- reaction Ru(CH3C(O)CHC(CH2)O)(acac)(CO)2* → Ru(acac)(CO)2* + CH3C(O)CHC(CH2)O* on Ru(0001) precovered with 15.7 Si per nm², 1.59 nm² cell, acac: acetylacetonate: r2SCAN+rVV10//rev-vdW-DF2 (remark: this method puts whole depositions too far uphill; an adsorbed state may be short-lived; the search may have missed a lower arrangement of the layer) ΔE_rxn (species adsorbed separately) -2.23 eV
- loss of one H atom from adsorbed CH₂CHCH(CH₂)O to the Mo(110) surface, leaving CH₂CH(O)CHCH* and H*: RPBE//rev-vdW-DF2 (remark: not checked against measurements) ΔE_rxn (species adsorbed separately) -0.59 eV